We ran r²SCAN on Cl substituting for Al at the coincidence interface of Al3Sc(111) with Ta-terminated WC-type TaN(0001) (most stable site, one solute atom per 0.87 nm², matched at 1:4 surface cells, rotated by 0°, TaN strained by -1.6% and -1.6%) (remark: an idealized interface, with no sites tried inside the TaN) and found that its smallest Cl-Sc spacing around the Cl solute is 2.59 angstrom, its smallest Cl-Al spacing around the Cl solute is 2.87 angstrom, its QTAIM charge of the Cl solute is -0.97 e and its Cl solute Voronoi volume is 18.3 Å3.